compound; space group; case; method; remark; result; expt.
hexagonal ordered Hf0.5Zr0.5C; #187; -; r²SCAN; -; cell volume per atom 15.1 Å³/atom; -
MgZnSSe; P3m1; -1% biaxial strain in the (0001) plane; WC; -; cell volume per atom 22.8 Å³/atom; -
trigonal VWCN; #156; -; MACE-MPA-0 (machine-learned potential); -; "Voigt–Reuss–Hill shear modulus 136.2 GPa; Young's modulus (Voigt–Reuss–Hill average) 360.9 GPa; C11 543.5 GPa; C12 247.1 GPa; C13 220.0 GPa; C33 630.2 GPa"; -
zincblende silicon carbide; -; at 10 GPa; GFN1-xTB (tight binding); -; electron effective mass m* 0.42 m0; SiC (zincblende, F-43m) at ambient pressure: electron mass 0.31 m_e
Ni3C; P6322; -; PBE; -; formation enthalpy 0.03 eV atom⁻¹; Ni3C (R-3c): formation enthalpy 9 kcal/mol (298 K)
trigonal B2NP; #156; -; r²SCAN; doubtful: it includes the strain energy of another functional's geometry; formation enthalpy -0.32 eV atom⁻¹; -
Ru2AlSi; P4/mmm; 1 + 1 superlattice; optB86b-vdW; doubtful; electronic density of states near the Fermi level (within about 0.4 eV) 0.413 states/eV per atom; -
hexagonal LaAuGa; #194; -; r²SCAN; -; cell volume per atom 23.8 Å³/atom; -